Calculated properties

Formula  Case  Method  Remark  Result
5-layer stack of WS2 in AbA BcB CaC BcB CaC stacking  stacking written from the bottom layer up, anion sites capitalized  HSE06 on r²SCAN+rVV10 geometries  not checked against measurements  theoretical VBM–CBM gap 1.7 eV
wurtzite AlN with 16.7% In on the cation sublattice  (0001) film, +2% biaxial strain, one Al40In8N48 SQS  HSE06 on r²SCAN+rVV10 geometries  this method missed its lab check  theoretical VBM–CBM gap (counting any defect levels) 3.9 eV
Pca2₁ ZrO2 with 6.25% Ti on the cation sites  biaxially strained (-1%) (111) film, single Zr30Ti2O64 SQS, coherent polarization reversal, O-crossing path through Pbcm (cation planes traversed)  HSE06 on r²SCAN+rVV10 geometries  -  theoretical VBM–CBM gap (at the transition state) 4.8 eV
Hf0.5Zr0.5O2:Y (Pca2₁, 6.25% cation-site substitution, 1.56% of O sites vacant for charge balance)  (111)-oriented film at +2% biaxial strain, single Hf15Zr15Y2O63 special quasirandom structure, lowest unconstrained polarization-switching path found for 32 formula units  HSE06 on r²SCAN+rVV10 geometries  -  theoretical VBM–CBM gap (at the transition state) 5.3 eV